Relaxed structures from a DFT study of Rh on Al's site at the 1/2⟨110⟩ 60° dislocation in Al (Fm-3m)

They can include metastable forms and reference structures, such as a clean host or a free molecule. Learned potentials proposed many of the starting structures, and made any amorphous part.

The defect in the dipole's cell (Al629Rh), relaxed in PBEsol with the first 429 atoms held:
630
Lattice="43.3893 0 -0.7098 1.2841 27.7781 0.7352 0 0 8.5178" pbc="T T T"
Al 25.912 0.876 -0.267
Al 20.826 1.059 -0.305
Al 22.583 3.271 -0.233
Al 24.313 5.518 -0.17
Al 21.109 7.94 -0.125
Al 22.811 10.21 -0.08
Al 24.48 12.485 -0.044
Al 26.127 14.764 -0.018
Al 29.335 19.42 0.063
Al 27.115 21.808 0.186
Al 3.698 10.674 0.251
Al 32.484 21.824 0.323
Al 28.861 24.051 0.342
Al 23.665 24.211 0.286
Al 25.457 26.413 0.371
Al 30.59 26.328 0.469
Al 34.118 24.101 0.629
Al 2.873 1.386 0.794
Al 4.491 3.717 0.83
Al 37.713 21.954 0.808
Al 39.265 24.295 0.781
Al 44.328 24.488 0.819
Al 41.233 19.77 0.943
Al 42.745 22.14 0.854
Al 8.019 1.49 0.991
Al 23.372 0.953 1.127
Al 18.273 1.177 1.109
Al 13.153 1.408 1.09
Al 9.747 3.768 1.118
Al 6.125 5.994 1.135
Al 36.403 19.545 1.119
Al 25.104 3.194 1.203
Al 20.053 3.373 1.179
Al 14.944 3.61 1.175
Al 21.814 5.596 1.242
Al 16.768 5.804 1.251
Al 11.492 6.012 1.274
Al 23.559 7.853 1.292
Al 18.676 8.045 1.302
Al 13.914 8.303 1.338
Al 9.278 8.399 1.398
Al 20.391 10.314 1.353
Al 15.6 10.571 1.396
Al 22.07 12.585 1.393
Al 17.28 12.84 1.433
Al 23.725 14.857 1.426
Al 31.666 19.453 1.421
Al 10.841 10.766 1.463
Al 12.485 13.056 1.479
Al 18.94 15.113 1.468
Al 14.131 15.335 1.505
Al 9.285 15.421 1.545
Al 25.39 17.122 1.455
Al 20.624 17.385 1.509
Al 15.8 17.611 1.541
Al 27.021 19.411 1.516
Al 2.543 26.828 1.519
Al 4.59 8.361 1.597
Al 6.091 10.733 1.584
Al 7.673 13.087 1.55
Al 4.438 15.35 1.617
Al 1.169 17.57 1.647
Al 6.042 17.709 1.586
Al 10.927 17.733 1.557
Al 22.338 19.655 1.564
Al 2.744 19.945 1.594
Al 17.502 19.881 1.586
Al 12.593 20.028 1.586
Al 7.667 20.05 1.58
Al 29.827 21.796 1.633
Al 24.432 21.901 1.617
Al 19.306 22.127 1.638
Al 4.342 22.299 1.57
Al 14.298 22.302 1.631
Al 9.317 22.37 1.6
Al 5.97 24.639 1.578
Al 7.621 26.969 1.622
Al 2.851 12.971 1.67
Al 26.252 24.1 1.717
Al 21.102 24.333 1.704
Al 16.026 24.549 1.694
Al 10.992 24.67 1.651
Al 12.698 26.944 1.728
Al 28.019 26.343 1.823
Al 22.895 26.523 1.777
Al 17.784 26.762 1.766
Al 31.489 24.067 1.857
Al 35.144 21.873 2.079
Al 36.709 24.197 2.152
Al 41.802 24.394 2.223
Al 5.437 1.463 2.298
Al 43.678 19.864 2.326
Al 40.24 22.048 2.268
Al 7.12 3.751 2.441
Al 42.132 17.473 2.403
Al 38.805 19.665 2.425
Al 20.826 1.059 2.534
Al 15.714 1.298 2.523
Al 10.59 1.477 2.476
Al 25.912 0.876 2.572
Al 22.583 3.271 2.606
Al 17.508 3.488 2.596
Al 12.357 3.721 2.583
Al 24.312 5.518 2.669
Al 19.304 5.694 2.663
Al 14.176 5.92 2.684
Al 8.78 6.023 2.666
Al 21.109 7.94 2.714
Al 16.274 8.166 2.736
Al 34.022 19.457 2.706
Al 11.592 8.408 2.785
Al 22.811 10.21 2.76
Al 17.988 10.436 2.791
Al 13.221 10.698 2.846
Al 24.48 12.485 2.796
Al 19.672 12.708 2.832
Al 26.127 14.764 2.822
Al 27.771 17.053 2.838
Al 6.946 8.365 2.88
Al 8.466 10.761 2.934
Al 14.886 12.964 2.875
Al 10.078 13.096 2.929
Al 21.332 14.981 2.868
Al 16.541 15.235 2.907
Al 11.711 15.399 2.942
Al 23.012 17.25 2.905
Al 18.22 17.507 2.947
Al 29.335 19.42 2.902
Al 5.264 13.044 3.023
Al 6.861 15.402 2.995
Al 3.602 17.651 3.031
Al 8.484 17.739 2.988
Al 13.367 17.689 2.969
Al 24.698 19.518 2.963
Al 19.935 19.776 2.998
Al 5.204 20.01 3.003
Al 15.051 19.967 3.008
Al 10.131 20.057 3.002
Al 27.115 21.808 3.026
Al 1.852 22.226 2.984
Al 6.83 22.35 3.002
Al 11.806 22.353 3.037
Al 3.457 24.572 2.968
Al 8.481 24.676 3.034
Al 5.082 26.911 2.983
Al 3.698 10.674 3.091
Al 2.017 15.271 3.087
Al 21.842 22.017 3.05
Al 16.796 22.224 3.058
Al 23.665 24.211 3.125
Al 18.557 24.448 3.121
Al 13.506 24.626 3.097
Al 10.161 26.978 3.105
Al 32.484 21.824 3.162
Al 28.861 24.051 3.181
Al 25.457 26.413 3.21
Al 20.337 26.644 3.191
Al 15.237 26.868 3.173
Al 30.59 26.328 3.308
Al 34.118 24.101 3.468
Al 2.873 1.386 3.633
Al 37.713 21.954 3.647
Al 39.265 24.295 3.62
Al 4.491 3.717 3.669
Al 42.745 22.14 3.694
Al 44.328 24.488 3.658
Al 8.019 1.49 3.83
Al 41.233 19.77 3.782
Al 18.273 1.177 3.948
Al 13.153 1.408 3.929
Al 23.372 0.953 3.966
Al 25.104 3.194 4.042
Al 20.053 3.373 4.018
Al 14.944 3.61 4.014
Al 9.747 3.768 3.958
Al 6.125 5.994 3.974
Al 36.403 19.545 3.958
Al 21.814 5.596 4.082
Al 16.768 5.804 4.09
Al 11.492 6.012 4.114
Al 23.559 7.853 4.131
Al 18.676 8.045 4.142
Al 13.914 8.303 4.177
Al 9.278 8.399 4.238
Al 20.391 10.314 4.192
Al 15.6 10.571 4.235
Al 22.07 12.585 4.233
Al 10.841 10.766 4.302
Al 17.28 12.84 4.272
Al 12.485 13.056 4.318
Al 23.725 14.857 4.265
Al 18.94 15.113 4.308
Al 14.131 15.335 4.344
Al 25.39 17.122 4.294
Al 20.624 17.385 4.349
Al 31.666 19.453 4.26
Al 4.59 8.361 4.436
Al 6.091 10.733 4.423
Al 7.673 13.087 4.389
Al 9.285 15.421 4.384
Al 15.8 17.611 4.38
Al 6.042 17.709 4.425
Al 10.927 17.733 4.397
Al 27.021 19.411 4.355
Al 22.338 19.655 4.403
Al 2.744 19.945 4.433
Al 17.502 19.881 4.426
Al 12.593 20.028 4.425
Al 7.667 20.05 4.419
Al 4.342 22.299 4.409
Al 9.317 22.37 4.44
Al 5.97 24.639 4.417
Al 2.543 26.828 4.358
Al 2.851 12.971 4.509
Al 4.438 15.35 4.456
Al 1.169 17.57 4.487
Al 29.827 21.796 4.472
Al 24.432 21.901 4.456
Al 19.306 22.127 4.477
Al 14.298 22.302 4.47
Al 21.102 24.333 4.543
Al 16.026 24.549 4.533
Al 10.992 24.67 4.49
Al 7.621 26.969 4.461
Al 26.252 24.1 4.556
Al 22.895 26.523 4.617
Al 17.784 26.762 4.605
Al 12.698 26.944 4.567
Al 31.489 24.067 4.696
Al 28.019 26.343 4.662
Al 35.144 21.873 4.918
Al 36.709 24.197 4.991
Al 5.437 1.463 5.137
Al 40.24 22.048 5.107
Al 41.802 24.394 5.062
Al 42.132 17.473 5.243
Al 43.678 19.864 5.165
Al 10.59 1.477 5.316
Al 7.12 3.751 5.281
Al 38.805 19.665 5.265
Al 25.912 0.876 5.411
Al 20.826 1.059 5.374
Al 15.714 1.298 5.362
Al 22.583 3.271 5.445
Al 17.508 3.488 5.436
Al 12.357 3.721 5.422
Al 24.312 5.518 5.508
Al 19.304 5.694 5.502
Al 14.176 5.92 5.523
Al 8.78 6.023 5.506
Al 34.022 19.457 5.545
Al 21.109 7.94 5.553
Al 16.274 8.166 5.576
Al 11.592 8.408 5.624
Al 22.811 10.21 5.599
Al 17.988 10.436 5.63
Al 24.48 12.485 5.635
Al 6.946 8.365 5.72
Al 13.221 10.698 5.685
Al 19.672 12.708 5.671
Al 14.886 12.964 5.714
Al 26.127 14.764 5.661
Al 21.332 14.981 5.707
Al 16.541 15.235 5.746
Al 27.771 17.053 5.677
Al 23.012 17.25 5.744
Al 29.335 19.42 5.742
Al 8.466 10.761 5.773
Al 10.078 13.096 5.768
Al 6.861 15.402 5.835
Al 11.711 15.399 5.781
Al 18.22 17.507 5.787
Al 8.484 17.739 5.827
Al 13.367 17.689 5.809
Al 24.698 19.518 5.802
Al 19.935 19.776 5.837
Al 5.204 20.01 5.842
Al 15.051 19.967 5.847
Al 10.131 20.057 5.841
Al 1.852 22.226 5.823
Al 6.83 22.35 5.841
Al 3.457 24.572 5.807
Al 5.082 26.911 5.823
Al 3.698 10.674 5.93
Al 5.264 13.044 5.863
Al 2.017 15.271 5.926
Al 3.602 17.651 5.871
Al 27.115 21.808 5.865
Al 21.842 22.017 5.889
Al 16.796 22.224 5.897
Al 11.806 22.353 5.877
Al 13.506 24.626 5.936
Al 8.481 24.676 5.873
Al 10.161 26.978 5.945
Al 32.484 21.824 6.002
Al 28.861 24.051 6.02
Al 23.665 24.211 5.965
Al 18.557 24.448 5.96
Al 25.457 26.413 6.049
Al 20.337 26.644 6.031
Al 15.237 26.868 6.012
Al 30.59 26.328 6.147
Al 34.118 24.101 6.307
Al 2.873 1.386 6.472
Al 4.491 3.717 6.508
Al 37.713 21.954 6.486
Al 42.745 22.14 6.533
Al 39.265 24.295 6.459
Al 44.328 24.488 6.497
Al 41.233 19.77 6.622
Al 8.019 1.49 6.669
Al 23.372 0.953 6.806
Al 18.273 1.177 6.787
Al 13.153 1.408 6.769
Al 9.747 3.768 6.797
Al 6.125 5.994 6.814
Al 36.403 19.545 6.797
Al 25.104 3.194 6.882
Al 20.053 3.373 6.858
Al 14.944 3.61 6.853
Al 21.814 5.596 6.921
Al 16.768 5.804 6.929
Al 11.493 6.012 6.953
Al 23.559 7.853 6.971
Al 18.676 8.045 6.981
Al 13.914 8.303 7.016
Al 20.391 10.314 7.032
Al 9.278 8.399 7.077
Al 15.6 10.571 7.074
Al 10.841 10.766 7.142
Al 22.07 12.585 7.072
Al 17.28 12.84 7.112
Al 23.725 14.857 7.105
Al 18.94 15.113 7.147
Al 25.39 17.122 7.134
Al 31.666 19.453 7.1
Al 7.673 13.087 7.228
Al 12.485 13.056 7.157
Al 14.131 15.335 7.183
Al 9.285 15.421 7.223
Al 20.624 17.385 7.188
Al 15.8 17.611 7.219
Al 10.927 17.733 7.236
Al 27.021 19.411 7.194
Al 22.338 19.655 7.243
Al 4.342 22.299 7.248
Al 2.543 26.828 7.197
Al 4.59 8.361 7.275
Al 6.091 10.733 7.262
Al 2.851 12.971 7.348
Al 4.438 15.35 7.295
Al 1.169 17.57 7.326
Al 6.042 17.709 7.265
Al 2.744 19.945 7.273
Al 17.502 19.881 7.265
Al 12.593 20.028 7.264
Al 7.667 20.05 7.258
Al 29.827 21.796 7.312
Al 24.432 21.901 7.295
Al 19.306 22.127 7.316
Al 14.298 22.302 7.31
Al 9.317 22.37 7.279
Al 5.97 24.639 7.256
Al 10.992 24.67 7.33
Al 7.621 26.969 7.301
Al 26.252 24.1 7.396
Al 21.102 24.333 7.382
Al 16.026 24.549 7.372
Al 17.784 26.762 7.445
Al 12.698 26.944 7.406
Al 31.489 24.067 7.536
Al 28.019 26.343 7.502
Al 22.895 26.523 7.456
Al 35.144 21.873 7.758
Al 36.709 24.197 7.831
Al 40.24 22.048 7.947
Al 41.802 24.394 7.901
Al 5.437 1.463 7.977
Al 43.678 19.864 8.005
Al 7.12 3.751 8.12
Al 42.132 17.473 8.082
Al 38.805 19.665 8.104
Al 15.714 1.298 8.202
Al 10.59 1.477 8.155
Al 17.508 3.488 8.275
Al 12.357 3.721 8.262
Al 19.304 5.694 8.341
Al 8.78 6.023 8.345
Al 14.176 5.92 8.362
Al 16.274 8.166 8.415
Al 34.022 19.457 8.385
Al 11.592 8.408 8.464
Al 17.988 10.436 8.47
Al 13.221 10.698 8.524
Al 19.672 12.708 8.511
Al 21.332 14.981 8.546
Al 27.771 17.053 8.516
Al 6.946 8.365 8.559
Al 8.466 10.761 8.613
Al 14.886 12.964 8.553
Al 10.078 13.096 8.607
Al 16.541 15.235 8.586
Al 11.711 15.399 8.621
Al 23.012 17.25 8.583
Al 18.22 17.507 8.626
Al 13.367 17.689 8.648
Al 24.698 19.518 8.641
Al 3.457 24.572 8.647
Al 5.264 13.044 8.702
Al 6.861 15.402 8.674
Al 3.602 17.651 8.71
Al 8.484 17.739 8.667
Al 19.935 19.776 8.677
Al 5.204 20.01 8.681
Al 15.051 19.967 8.687
Al 10.131 20.057 8.68
Al 21.842 22.017 8.728
Al 1.852 22.226 8.663
Al 16.796 22.224 8.737
Al 6.83 22.35 8.681
Al 11.806 22.353 8.716
Al 8.481 24.676 8.713
Al 5.082 26.911 8.662
Al 2.017 15.271 8.766
Al 18.557 24.448 8.8
Al 13.506 24.626 8.776
Al 10.161 26.978 8.784
Al 20.337 26.644 8.87
Al 15.237 26.868 8.852
Al 42.277 10.451 -0.296
Al 39.006 12.642 -0.261
Al 30.992 0.853 -0.164
Al 27.62 3.149 -0.19
Al 35.869 7.873 -0.201
Al 40.751 8.044 -0.198
Al 37.448 10.255 -0.17
Al 34.177 12.452 -0.162
Al 36.066 0.993 -0.063
Al 32.643 3.182 -0.121
Al 37.666 3.343 -0.073
Al 29.298 5.45 -0.144
Al 34.262 5.513 -0.1
Al 39.221 5.695 -0.115
Al 26.024 7.792 -0.125
Al 30.959 7.773 -0.125
Al 27.689 10.084 -0.095
Al 32.597 10.09 -0.137
Al 29.329 12.395 -0.084
Al 30.943 14.728 -0.087
Al 41.15 1.191 -0.002
Al 42.729 3.524 -0.034
Al 2.205 8.271 0.344
Al 0.892 5.864 0.651
Al 35.737 26.432 0.668
Al 40.841 26.636 0.752
Al 42.99 15.171 1.013
Al 39.718 17.364 1.041
Al 41.417 12.751 1.095
Al 38.167 14.943 1.143
Al 28.451 0.842 1.194
Al 43.184 8.15 1.164
Al 39.87 10.339 1.191
Al 36.588 12.545 1.217
Al 34.915 17.136 1.21
Al 33.531 0.911 1.315
Al 30.134 3.149 1.266
Al 35.156 3.245 1.327
Al 26.812 5.468 1.262
Al 31.78 5.474 1.295
Al 36.734 5.621 1.312
Al 41.747 5.768 1.32
Al 28.494 7.764 1.298
Al 33.442 7.803 1.296
Al 38.286 7.96 1.261
Al 25.247 10.131 1.331
Al 30.14 10.081 1.311
Al 35.027 10.137 1.267
Al 31.754 12.405 1.305
Al 33.353 14.76 1.277
Al 38.602 1.098 1.39
Al 40.19 3.435 1.365
Al 26.902 12.421 1.359
Al 28.535 14.722 1.372
Al 30.147 17.055 1.367
Al 1.293 10.567 1.762
Al 33.174 26.356 2.002
Al 1.9 3.619 2.146
Al 38.293 26.535 2.14
Al 0.314 1.289 2.159
Al 3.459 5.946 2.212
Al 43.389 26.734 2.197
Al 43.829 12.869 2.448
Al 42.281 10.45 2.55
Al 40.578 15.059 2.494
Al 37.314 17.246 2.537
Al 27.62 3.149 2.648
Al 40.756 8.043 2.648
Al 37.446 10.254 2.641
Al 39.007 12.643 2.582
Al 35.76 14.841 2.635
Al 30.992 0.853 2.678
Al 32.641 3.181 2.721
Al 29.298 5.45 2.701
Al 34.259 5.51 2.71
Al 39.223 5.696 2.745
Al 26.023 7.791 2.713
Al 30.959 7.772 2.723
Al 27.689 10.084 2.74
Al 32.595 10.091 2.725
Al 34.176 12.453 2.687
Al 30.944 14.728 2.749
Al 32.525 17.079 2.715
Al 36.067 0.995 2.783
Al 41.148 1.19 2.833
Al 37.665 3.344 2.772
Al 42.729 3.525 2.807
Al 35.866 7.869 2.765
Al 29.33 12.396 2.756
Al 2.204 8.272 3.183
Al 0.89 5.866 3.486
Al 35.738 26.432 3.506
Al 40.84 26.635 3.592
Al 41.419 12.749 3.935
Al 42.988 15.168 3.854
Al 39.717 17.36 3.883
Al 28.455 0.845 4.035
Al 43.189 8.153 4.005
Al 39.84 10.326 4.033
Al 38.165 14.944 3.982
Al 30.135 3.153 4.105
Al 26.806 5.465 4.103
Al 31.816 5.487 4.141
Al 28.488 7.761 4.139
Al 38.27 7.947 4.131
Al 35.026 10.111 4.139
Al 31.75 12.416 4.143
Al 36.589 12.511 4.061
Al 33.353 14.768 4.118
Al 34.916 17.141 4.051
Al 33.539 0.914 4.156
Al 38.599 1.093 4.231
Al 35.159 3.282 4.171
Al 40.196 3.423 4.202
Al 36.741 5.645 4.183
Al 41.757 5.77 4.158
Al 33.472 7.815 4.169
Al 25.246 10.131 4.171
Al 30.129 10.081 4.15
Al 26.902 12.418 4.198
Al 28.537 14.722 4.211
Al 30.147 17.056 4.205
Al 1.297 10.57 4.604
Al 33.178 26.36 4.84
Al 0.31 1.289 4.998
Al 1.896 3.622 4.984
Al 38.291 26.531 4.98
Al 43.389 26.734 5.036
Al 3.461 5.944 5.051
Al 43.83 12.867 5.288
Al 40.575 15.052 5.334
Al 42.267 10.445 5.386
Al 39.003 12.636 5.417
Al 37.312 17.246 5.378
Al 30.998 0.859 5.516
Al 27.619 3.151 5.487
Al 29.312 5.455 5.539
Rh 35.886 7.858 5.533
Al 40.737 8.042 5.484
Al 37.405 10.186 5.495
Al 34.18 12.435 5.522
Al 35.761 14.829 5.471
Al 36.066 1.01 5.619
Al 32.651 3.193 5.559
Al 37.661 3.361 5.608
Al 42.731 3.523 5.645
Al 34.32 5.581 5.565
Al 39.28 5.661 5.575
Al 26.019 7.793 5.553
Al 30.978 7.776 5.559
Al 27.69 10.083 5.583
Al 32.548 10.125 5.554
Al 29.327 12.397 5.594
Al 30.944 14.727 5.589
Al 32.522 17.085 5.556
Al 41.146 1.191 5.675
Al 2.208 8.271 6.022
Al 0.888 5.867 6.326
Al 35.74 26.433 6.344
Al 40.843 26.632 6.431
Al 42.988 15.168 6.692
Al 39.715 17.36 6.721
Al 43.187 8.154 6.84
Al 41.417 12.747 6.774
Al 38.164 14.942 6.821
Al 28.454 0.845 6.872
Al 30.135 3.153 6.943
Al 26.807 5.465 6.94
Al 33.469 7.815 6.94
Al 38.263 7.948 6.906
Al 35.03 10.106 6.908
Al 39.837 10.327 6.864
Al 36.59 12.509 6.889
Al 34.916 17.142 6.888
Al 33.538 0.913 6.993
Al 35.158 3.28 7.001
Al 40.194 3.425 7.046
Al 31.816 5.487 6.969
Al 36.74 5.642 6.957
Al 41.757 5.77 6.999
Al 28.489 7.761 6.975
Al 25.246 10.131 7.01
Al 30.129 10.08 6.991
Al 26.903 12.418 7.037
Al 31.75 12.416 6.984
Al 33.354 14.768 6.954
Al 30.146 17.056 7.046
Al 38.602 1.093 7.067
Al 28.537 14.722 7.05
Al 1.296 10.571 7.439
Al 33.176 26.361 7.678
Al 0.311 1.289 7.837
Al 1.897 3.622 7.823
Al 38.292 26.531 7.816
Al 3.463 5.944 7.891
Al 43.388 26.732 7.876
Al 43.829 12.868 8.128
Al 40.577 15.057 8.172
Al 37.314 17.246 8.216
Al 35.762 14.842 8.306
Al 32.524 17.08 8.395

The defect in the perfect supercell (Al242Rh), relaxed in PBEsol with the first 39 atoms held:
243
Lattice="22.1298 0 1.4196 12.2943 20.8642 1.4196 0 0 8.5178" pbc="T T T"
Al 7.377 6.955 1.42
Al 9.016 9.273 1.42
Al 8.196 4.637 2.839
Al 9.836 6.955 2.839
Al 6.557 9.273 2.839
Al 11.475 9.273 2.839
Al 26.228 9.273 2.839
Al 18.032 11.591 2.839
Al 22.949 11.591 2.839
Al 19.671 13.91 2.839
Al 21.31 16.228 2.839
Al 7.377 6.955 4.259
Al 9.016 9.273 4.259
Al 20.491 11.591 4.259
Al 22.13 13.91 4.259
Al 8.196 4.637 5.679
Al 9.836 6.955 5.679
Al 6.557 9.273 5.679
Al 11.475 9.273 5.679
Al 26.228 9.273 5.679
Al 18.032 11.591 5.679
Al 22.949 11.591 5.679
Al 19.671 13.91 5.679
Al 21.31 16.228 5.679
Al 7.377 6.955 7.098
Al 9.016 9.273 7.098
Al 20.491 11.591 7.098
Al 22.13 13.91 7.098
Al 8.196 4.637 8.518
Al 9.836 6.955 8.518
Al 6.557 9.273 8.518
Al 11.475 9.273 8.518
Al 26.228 9.273 8.518
Al 18.032 11.591 8.518
Al 22.949 11.591 8.518
Al 19.671 13.91 8.518
Al 21.31 16.228 8.518
Al 20.491 11.591 9.937
Al 22.13 13.91 9.937
Al 2.442 0.004 1.415
Al 7.372 0.002 1.421
Al 4.092 2.321 1.416
Al 9.014 2.318 1.42
Al 13.935 2.313 1.42
Al 18.876 2.257 1.391
Al 5.734 4.637 1.421
Al 10.657 4.631 1.418
Al 15.574 4.634 1.421
Al 17.218 6.949 1.417
Al 12.298 6.952 1.419
Al 13.933 9.273 1.42
Al 10.648 11.594 1.419
Al 15.573 11.592 1.421
Al 12.287 13.918 1.418
Al 13.931 16.231 1.422
Al 4.904 0.005 2.839
Al 9.84 -0.001 2.84
Al 19.671 0 2.778
Al 1.639 2.323 2.84
Al 6.552 2.32 2.839
Al 11.479 2.312 2.841
Al 16.425 2.296 2.829
Al 3.273 4.636 2.84
Al 13.118 4.633 2.839
Al 18.036 4.617 2.837
Al 22.951 4.635 2.838
Al 19.676 6.948 2.836
Al 4.916 6.956 2.84
Al 14.756 6.95 2.842
Al 24.588 6.953 2.839
Al 16.396 9.269 2.841
Al 21.316 9.269 2.84
Al 8.192 11.595 2.841
Al 13.111 11.596 2.841
Al 27.866 11.594 2.837
Al 9.832 13.917 2.836
Al 14.748 13.915 2.842
Al 24.595 13.911 2.838
Al 29.508 13.916 2.838
Al 11.469 16.247 2.837
Al 16.387 16.234 2.838
Al 26.233 16.235 2.838
Al 31.145 16.264 2.835
Al 22.95 18.544 2.838
Al 13.082 18.569 2.831
Al 18.027 18.551 2.84
Al 27.901 18.559 2.834
Al 32.76 18.608 2.808
Al 24.597 20.857 2.836
Al 29.57 20.86 2.805
Al 21.32 2.33 2.854
Al 2.44 0.005 4.264
Al 7.373 0.001 4.259
Al 22.089 0.014 4.26
Al 4.09 2.321 4.264
Al 9.016 2.319 4.259
Al 13.95 2.317 4.259
Al 18.876 2.284 4.26
Al 5.734 4.638 4.258
Al 10.655 4.636 4.261
Al 15.578 4.622 4.258
Al 20.491 4.635 4.259
Al 17.22 6.941 4.259
Al 22.13 6.95 4.259
Al 12.294 6.952 4.26
Al 13.935 9.27 4.259
Al 18.853 9.268 4.259
Al 23.776 9.273 4.258
Al 10.653 11.596 4.259
Al 15.572 11.594 4.259
Al 25.408 11.59 4.258
Al 12.287 13.923 4.259
Al 17.213 13.912 4.258
Al 27.048 13.912 4.257
Al 13.929 16.243 4.26
Al 18.851 16.229 4.256
Al 23.772 16.227 4.26
Al 28.685 16.23 4.255
Al 15.556 18.547 4.259
Al 20.491 18.546 4.258
Al 25.416 18.543 4.254
Al 30.315 18.535 4.272
Al 27.067 20.859 4.254
Al 4.909 0.007 5.682
Al 9.84 -0.001 5.678
Al 19.671 -0.001 5.739
Al 1.606 2.305 5.683
Al 6.556 2.321 5.68
Al 11.48 2.313 5.678
Al 16.424 2.295 5.686
Al 21.322 2.329 5.665
Al 3.273 4.63 5.68
Al 13.119 4.63 5.68
Al 18.038 4.617 5.681
Al 22.951 4.634 5.683
Al 14.758 6.949 5.676
Al 19.674 6.947 5.682
Al 4.912 6.953 5.679
Al 24.589 6.952 5.681
Al 16.396 9.268 5.677
Al 21.315 9.269 5.676
Al 8.19 11.595 5.678
Al 13.111 11.595 5.677
Al 27.86 11.591 5.68
Al 9.83 13.916 5.681
Al 14.751 13.914 5.676
Al 24.591 13.908 5.678
Al 29.506 13.914 5.678
Al 11.471 16.247 5.681
Al 16.388 16.232 5.679
Al 26.233 16.229 5.678
Al 31.146 16.229 5.678
Al 22.954 18.545 5.679
Al 27.868 18.541 5.678
Al 13.081 18.568 5.688
Al 18.028 18.553 5.677
Al 32.76 18.58 5.677
Al 24.603 20.859 5.679
Al 29.548 20.85 5.677
Al 2.424 0.001 7.099
Al 7.376 0.001 7.098
Al 22.066 0.004 7.132
Al 4.08 2.313 7.099
Al 9.017 2.318 7.098
Al 13.935 2.313 7.098
Al 18.877 2.256 7.128
Al 5.737 4.635 7.099
Al 10.656 4.63 7.099
Al 15.576 4.633 7.096
Al 20.491 4.6 7.102
Al 17.219 6.946 7.1
Al 22.128 6.948 7.1
Al 12.297 6.952 7.099
Al 13.934 9.271 7.097
Al 18.858 9.27 7.099
Al 23.771 9.27 7.1
Al 10.649 11.593 7.101
Al 15.574 11.591 7.098
Al 25.408 11.592 7.099
Al 12.288 13.915 7.101
Al 17.209 13.912 7.099
Al 27.049 13.911 7.099
Al 13.933 16.23 7.097
Al 18.849 16.234 7.1
Al 23.772 16.227 7.097
Al 28.685 16.229 7.099
Al 20.492 18.547 7.098
Al 25.415 18.543 7.101
Al 30.316 18.534 7.083
Al 15.572 18.551 7.098
Al 27.065 20.86 7.102
Al 4.909 0.005 8.516
Al 9.836 0 8.518
Al 14.788 -0.001 8.516
Rh 19.672 -0.001 8.517
Al 1.607 2.303 8.515
Al 6.556 2.322 8.517
Al 11.48 2.312 8.518
Al 16.37 2.328 8.518
Al 21.273 2.258 8.52
Al 3.273 4.629 8.519
Al 13.116 4.633 8.516
Al 18.04 4.602 8.518
Al 22.944 4.623 8.519
Al 14.76 6.949 8.518
Al 19.676 6.934 8.517
Al 24.584 6.948 8.52
Al 4.912 6.954 8.519
Al 16.394 9.271 8.518
Al 21.312 9.269 8.519
Al 8.194 11.595 8.517
Al 13.113 11.594 8.518
Al 27.867 11.596 8.518
Al 9.83 13.93 8.519
Al 14.747 13.915 8.518
Al 24.594 13.911 8.517
Al 29.508 13.917 8.518
Al 16.391 16.231 8.519
Al 26.233 16.235 8.517
Al 11.467 16.262 8.518
Al 31.146 16.264 8.52
Al 13.137 18.536 8.517
Al 22.95 18.543 8.519
Al 18.026 18.552 8.518
Al 27.899 18.561 8.52
Al 32.761 18.606 8.546
Al 24.598 20.859 8.519
Al 29.567 20.86 8.55
Al 22.07 0.004 9.905
Al 20.49 4.6 9.935
Al 22.128 6.947 9.938
Al 18.858 9.271 9.935
Al 23.77 9.269 9.937
Al 25.409 11.592 9.935
Al 17.209 13.912 9.936
Al 27.053 13.917 9.936
Al 18.851 16.235 9.937
Al 23.769 16.23 9.937
Al 28.692 16.241 9.936
Al 20.489 18.547 9.937
Al 15.571 18.551 9.938
Al 25.426 18.551 9.937
Al 30.364 18.606 9.935
